Simulation summary

Calculations on ordered ZnSi$_{0.75}$Ge$_{0.25}$N$_{2}$ in P1, no. 1 (at 1.5 GPa) with r²SCAN yield a mean atomic volume of 10.5 Å3/atom.
With r²SCAN, we obtain for Pd$_{2}$V in Immm, no. 71 (remark: without LO-TO splitting) a highest Γ-point phonon frequency of 226 1/cm.
Calculations on CuLa$_{2}$Si in Amm2, no. 38 with HSE06 yield a mean atomic volume of 26.0 Å3/atom.
With r²SCAN, we obtain for ordered Ba$_{0.5}$Ca$_{0.5}$Si$_{2}$ in P$\bar{3}$m1, no. 164 a ρ$_{ab}$ (phonon-limited, 300 K) of 23.49 μΩ cm, a phonon-limited electrical resistivity ρ$_{c}$ at 300 K of 49.20 μΩ cm, an electron-phonon mass enhancement parameter λ of 0.252 and a mean free path l$_{e}$ of conduction electrons at 300 K of 12.50 nm.
With HISS, we obtain for HfCu4Zn in F-43m a density of states N(E) averaged over approximately E$_{F}$ ± 0.2 eV of 0.101 states/eV per atom.
Calculations on Cu$_{2}$V$_{3}$ in I4/mmm, no. 139 (at 3 GPa) with r²SCAN yield a density of states N(E) averaged over approximately E$_{F}$ ± 0.2 eV of 0.690 states/eV per atom.
With TASK, we obtain for La$_{2}$S$_{2}$Se in Immm, no. 71 a calculated energy band gap of 3.40 eV.
Calculations on ZnAgCl3 in P-31m with r²SCAN yield a volumetric mass density of 4.127 g/cc, a mean nearest-neighbour (NN) spacing of 2.479 angstrom, an a-axis length of 6.518 angstrom, a c-axis length of 6.116 angstrom and a mean Zn-site bond distance (CN = 6) of 2.477 angstrom.